First-principles data

r2SCAN+rVV10 gives CdCo₂NbP₃ (Amm2, No. 38) a decomposition energy (negative if stable) of 52 meV per atom.
r²SCAN predicts that ZnSr₂SiS₅ (P2₁/c, No. 14) has a decomposition energy (negative if stable) of 43 meV per atom.
r²SCAN gives CdCo₄Zr (F-43m, No. 216) a decomposition energy (negative if stable) of 50 meV per atom and a total density of states (TDOS) at E_F of 1.13 per eV per atom.
r²SCAN predicts that HfAl4GeSb (Amm2) has a decomposition energy (negative if stable) of 58 meV per atom and a total density of states (TDOS) at E_F of 0.23 per eV per atom.
r2SCAN+U gives VAl₂FeO₆ (R3, No. 146) a decomposition energy (negative if stable) of 38 meV per atom.
r²SCAN gives Fe₄Re (Fmmm, No. 69) a decomposition energy (negative if stable) of 36 meV per atom.
r2SCAN+U predicts that Cu3FeRh4O9 (P-6m2) has a decomposition energy (negative if stable) of 17 meV per atom.
r²SCAN predicts that Li₆O₄ (P2/m, No. 10) has a decomposition energy (negative if stable) of 52 meV per atom and an energy of cohesion of 3.83 eV/atom.